First-principles data

Formula	Case	Method	Remark	Bond angle O-N-O [degrees]
rutile GeO2	aluminum–nitrogen complex (AlGe–NO), charge +4, C1 symmetry, atom: the defect's N, with 2 O as neighbours	r2SCAN	the defect has a further local mode, which wasn't calculated; further local modes may be missing	114